Simulation summary

1. near-interface Ga_Hf in an a-HfO2/a-In3GaZn2O8 stack, interface 2, depth 0.7 Å into a-HfO2, 8 oxygen neighbors: DFT (r2SCAN) (remark: one site in one model; shallow levels aren't counted) equilibrium charge state for EF = E_VBM of a-In3GaZn2O8 0.00 e, stable defect charge for the Fermi level at the bottom of the conduction band of amorphous In3GaZn2O8 -1 e
2. O-deficient site (V_O) with added S close to the a-Al2O3/a-In3GaZn2O8 interface, 0.4 angstroms inside the In3GaZn2O8 (amorphous) from interface 1: hybrid DFT (HSE06) (remark: one site in one model; shallow levels aren't counted; the passivant doesn't stay bonded at the defect; includes a wider rearrangement of the stack; a more oxidized form may be more stable; its depth differs with its charge) equilibrium charge state for EF = E_VBM of a-In3GaZn2O8 6 e